Calculations on Cu(001) deposited on Ti-terminated tetragonal perovskite-type PbTiO3(100) with r2SCAN+rVV10 (remark: this method failed a lab check: a work of adhesion's change between two substrates) yield a work of interfacial separation per unit area of 1.27 J m-2, a metal–substrate work of adhesion W_a (not exceeding 2σ_metal) of 1.27 J m-2 and a wetting angle of 112 deg. With a dielectric-dependent hybrid+SOC, we obtain for the YScO3/La0.5Y0.5ScO3 interface on a (001) YScO3 substrate (remark: this method failed a lab check: barrier for electrons) a band offset CBM(La0.5Y0.5ScO3) − CBM(YScO3) of -0.322 eV. Calculations on amorphous Al2O3 with a Ga3Ru overlayer with r2SCAN with HSE06 band edges (remark: a learned potential made the glass; doubtful) yield a p-type Schottky barrier of 4.606 eV. Calculations on the hexagonal Ti(10-11)/half-Heusler VFeSb(110) interface with r2SCAN+rVV10 yield a shortest nearest-neighbor distance across the interface of 2.36 Å and a potential step due to the interface dipole of -0.02 eV. With r2SCAN+rVV10 with HSE06 band edges, we obtain for orthorhombic YGe(111) deposited on tetragonal Na2HgO2(001) (remark: this method failed a lab check: a barrier's change between two metals on one substrate) an n-type Schottky barrier of 0.07 eV and a p-type Schottky barrier of 2.72 eV. Calculations on FeHf on amorphous HfO2 with r2SCAN with HSE06 band edges (remark: a learned potential made the glass; doubtful) yield a p-type Schottky barrier of 4.236 eV. With r2SCAN, we obtain for 4H-SiC with an amorphous Si0.9B0.1O1.95 overlayer (remark: a learned potential made the glass) a dielectric layer mass density of 2.232 g/cm³ and an optical permittivity of the dielectric of 2.149. Calculations on amorphous ZrO2 with a largely disordered AlHf overlayer, with 7 O/nm² at the interface with r2SCAN (remark: a learned potential made the glass) yield a work function of the separated electrode of 4.109 eV. Calculations on the MAX-phase Ti2AlN(0001)/rhombohedral CaCO3(0001) interface with r2SCAN+rVV10 yield a shortest nearest-neighbor distance across the interface of 2.01 Å and a potential step due to the interface dipole of 3.25 eV. Calculations on Pm-3m TmIn3(100) on I41/a NbO2(101) with r2SCAN+rVV10 yield a shortest nearest-neighbor distance across the interface of 2.10 Å and a potential step due to the interface dipole of 0.07 eV. With r2SCAN+rVV10, we obtain for Li(110) deposited on Ti-terminated 211 MAX-type Ti2AlN(0001) a work of interfacial separation per unit area of 2.21 J m-2, a metal–substrate work of adhesion W_a (not exceeding 2σ_metal) of 1.10 J m-2, a wetting angle of 0 deg and an interfacial distance of 2.57 Å. With r2SCAN+rVV10, we obtain for Pm-3m SrTiO3(100) on Pnnm OsAs2(101) an interface separation energy of 1.13 J m-2, a shortest nearest-neighbor distance across the interface of 1.90 Å and a potential step due to the interface dipole of -0.78 eV. With r2SCAN with HSE06 band edges, we obtain for a K/AlSb(001) Schottky junction (remark: this method failed a lab check: a barrier's change between two contacts on one III–V crystal; this method failed a lab check: a barrier's change between two nitrides or other such compounds on Si or Ge) an n-type Schottky barrier of 0.74 eV and a p-type Schottky barrier of 0.83 eV. With r2SCAN+rVV10 with HSE06 band edges, we obtain for the cubic SrTiO3(110)/tetragonal HgCdTe2(100) [zincblende (110)] interface a band offset VBM(SrTiO3) − VBM(HgCdTe2) of -2.51 eV and a band offset CBM(SrTiO3) − CBM(HgCdTe2) of 0.39 eV. With HSE06+SOC, we obtain for the GaAs/In0.375Ga0.625As0.5625P0.4375 interface on a (001) GaAs substrate a band offset CBM(In0.375Ga0.625As0.5625P0.4375) − CBM(GaAs) of -0.078 eV, a band offset VBM(GaAs) − VBM(In0.375Ga0.625As0.5625P0.4375) of 0.094 eV, a computed bandgap of GaAs of 1.304 eV and a computed bandgap of In0.375Ga0.625As0.5625P0.4375 of 1.321 eV. With r2SCAN+rVV10, we obtain for the orthorhombic SrCaSn(001)/hexagonal WSe2(0001) interface an interface separation energy of 0.58 J m-2, a shortest nearest-neighbor distance across the interface of 3.02 Å and a potential step due to the interface dipole of -1.34 eV.